{"compound": "Lu2Ni3Si5", "space_group": "Ibam", "system": "r2SCAN structure, axes c < a < b", "method": "LAK + Boltzmann transport with a constant mean free path", "remark": "not checked against measurements", "transverse orbital magnetoresistance ratio averaged over three axes for field times mean free path of 100 T nm [%]": 4.3, "transverse orbital magnetoresistance ratio averaged over three axes for field times mean free path of 1000 T nm [%]": 95, "orbital magnetoresistance with field parallel to current (average of three axes, B times mean free path = 100 T nm) [%]": 2.1, "orbital magnetoresistance with field parallel to current (average of three axes, B times mean free path = 1000 T nm) [%]": 34}
{"compound": "HfCuSi", "space_group": "Pnma", "system": "r2SCAN structure, axes b < a < c", "method": "r2SCAN + Boltzmann transport with a constant mean free path", "remark": "not checked against measurements", "transverse orbital magnetoresistance ratio averaged over three axes for field times mean free path of 100 T nm [%]": 1.5, "transverse orbital magnetoresistance ratio averaged over three axes for field times mean free path of 1000 T nm [%]": 45, "orbital magnetoresistance with field parallel to current (average of three axes, B times mean free path = 100 T nm) [%]": 0.96, "orbital magnetoresistance with field parallel to current (average of three axes, B times mean free path = 1000 T nm) [%]": 26}
{"compound": "orthorhombic GeIrTi", "space_group": "Pnma", "system": "r2SCAN structure, axes b < a < c", "method": "PBEsol + Boltzmann transport with a constant mean free path", "remark": "not checked against measurements", "transverse orbital magnetoresistance ratio averaged over three axes for field times mean free path of 100 T nm [%]": 0.98, "transverse orbital magnetoresistance ratio averaged over three axes for field times mean free path of 1000 T nm [%]": 35, "orbital magnetoresistance with field parallel to current (average of three axes, B times mean free path = 100 T nm) [%]": 0.68, "orbital magnetoresistance with field parallel to current (average of three axes, B times mean free path = 1000 T nm) [%]": 18}
{"compound": "rhombohedral Sn3Sr", "space_group": "R-3m", "system": "r2SCAN structure", "method": "LAK + Boltzmann transport with a constant mean free path", "remark": "not checked against measurements", "transverse orbital magnetoresistance ratio averaged over three axes for field times mean free path of 100 T nm [%]": 4.5, "transverse orbital magnetoresistance ratio averaged over three axes for field times mean free path of 1000 T nm [%]": 78, "orbital magnetoresistance with field parallel to current (average of three axes, B times mean free path = 100 T nm) [%]": 2.4, "orbital magnetoresistance with field parallel to current (average of three axes, B times mean free path = 1000 T nm) [%]": 33}
{"compound": "orthorhombic MoPt2Si3", "space_group": "Pmc2_1", "system": "r2SCAN structure, axes a < c < b", "method": "LAK + Boltzmann transport with a constant mean free path", "remark": "not checked against measurements", "transverse orbital magnetoresistance ratio averaged over three axes for field times mean free path of 100 T nm [%]": 0.62, "transverse orbital magnetoresistance ratio averaged over three axes for field times mean free path of 1000 T nm [%]": 29, "orbital magnetoresistance with field parallel to current (average of three axes, B times mean free path = 100 T nm) [%]": 0.18, "orbital magnetoresistance with field parallel to current (average of three axes, B times mean free path = 1000 T nm) [%]": 6.5}
{"compound": "cubic AlAu2Hf", "space_group": "Fm-3m", "system": "r2SCAN structure", "method": "r2SCAN+SOC + Boltzmann transport with a constant mean free path", "remark": "not checked against measurements; the lattice has imaginary phonons at 295 K in one or more functionals", "transverse orbital magnetoresistance ratio averaged over three axes for field times mean free path of 100 T nm [%]": 0.35, "transverse orbital magnetoresistance ratio averaged over three axes for field times mean free path of 1000 T nm [%]": 6.7, "orbital magnetoresistance with field parallel to current (average of three axes, B times mean free path = 100 T nm) [%]": 0.19, "orbital magnetoresistance with field parallel to current (average of three axes, B times mean free path = 1000 T nm) [%]": 5.3}
{"compound": "monoclinic NiP3W2", "space_group": "C2/m", "system": "r2SCAN structure, axes b < c < a", "method": "PBEsol + Boltzmann transport with a constant mean free path", "remark": "not checked against measurements", "transverse orbital magnetoresistance ratio averaged over three axes for field times mean free path of 100 T nm [%]": 2.3, "transverse orbital magnetoresistance ratio averaged over three axes for field times mean free path of 1000 T nm [%]": 65, "orbital magnetoresistance with field parallel to current (average of three axes, B times mean free path = 100 T nm) [%]": 1.5, "orbital magnetoresistance with field parallel to current (average of three axes, B times mean free path = 1000 T nm) [%]": 33}
{"compound": "orthorhombic CaRhSn2", "space_group": "Cmcm", "system": "r2SCAN structure, axes a < c < b", "method": "HSE06 + Boltzmann transport with a constant mean free path", "remark": "not checked against measurements", "transverse orbital magnetoresistance ratio averaged over three axes for field times mean free path of 100 T nm [%]": 2.1, "transverse orbital magnetoresistance ratio averaged over three axes for field times mean free path of 1000 T nm [%]": 37, "orbital magnetoresistance with field parallel to current (average of three axes, B times mean free path = 100 T nm) [%]": 0.71, "orbital magnetoresistance with field parallel to current (average of three axes, B times mean free path = 1000 T nm) [%]": 12}